First-principles data

formula, symmetry, system, method, remark, result
RhAsS(010) slab, No. 29, 17.3 Å thick film, HSE06, -, ionization energy 5.27 eV
IrCoCuAl, -, "(110) film, about 8 Å thick, with Ga for the outermost Al", HSE06, -, computed bandgap 0.00 eV
Al4InBP6, No. 8, -, r2SCAN, -, mean atomic volume 19.8 Å³ per atom
Al2PtSrSi(100) slab, No. 107, 10.5 Å thick film, SCAN+rVV10, doubtful: it includes the strain energy of another functional's geometry, surface energy γ 1.39 J/m^2
Zr6RuIn, R-3, -, MACE-MPA-0 (machine-learned potential), -, mean atomic volume 21.3 Å³ per atom
SrUO4, R-3m, -, HISS+SOC, -, computed bandgap 4.10 eV
CoTi3Zr3Se2, No. 189, -, BLYP, doubtful: it includes the strain energy of another functional's geometry, E_f -0.63 eV per atom
Ni6Pd2Fe(001) slab, No. 12, 10.8 Å thick film, HISS, -, computed bandgap 0.00 eV
Ni2PtCo2(110) slab, No. 139, 7.3 Å thick film, r2SCAN+rVV10, -, magnetic moment 1.14 Bohr magnetons per atom
Mn3RhTe8, No. 166, "sheet, 1-layer slab", HSE06, doubtful: it includes the strain energy of another functional's geometry, E_f -0.34 eV per atom
Zn8Cd2Se3S5Te2, No. 5, -, r2SCAN, -, computed bandgap 0.98 eV
Mn4N3, No. 139, "Sn dopant on a Mn site (5-fold site), 1 out of 20", r2SCAN, -, electronic density of states near the Fermi level (within about 0.4 eV) 0.362 states/eV per atom; spin polarisation near the Fermi level 37.99 %; total spin magnetic moment of the cell 0.445 μB; largest atomic spin magnetic moment 3.663 μB
Pt2VS4Te2, No. 12, "sheet, 1-layer slab", HSE06+D3(BJ), doubtful, electronic density of states near the Fermi level (within about 0.2 eV) 0.121 states/eV per atom; spin polarisation near the Fermi level 76.78 %; largest atomic spin magnetic moment 1.464 μB
InLaCa2SeS3, No. 6, -, r2SCAN, -, volumetric mass density 4.012 g/cm^3; ⟨d_NN⟩ 2.881 angstrom; length of lattice vector a 7.206 angstrom; lattice constant b 4.199 angstrom; length of lattice vector c 7.346 angstrom; β (conventional cell) 108.6 deg
CsKMg2Sb2, P4mm, -, HSE06, -, C33 18.80 GPa; C44 7.87 GPa; ν_VRH 0.226; polycrystalline longitudinal sound velocity 3.024 km s⁻¹; transverse sound velocity v_t of the polycrystalline aggregate 1.800 km s⁻¹; Debye temperature from elastic constants 181.2 K
RbCl, No. 160, "Se dopant on a Cl site (site 2 of 2), 1 out of 14", TASK, -, total spin magnetic moment of the cell 0.994 μB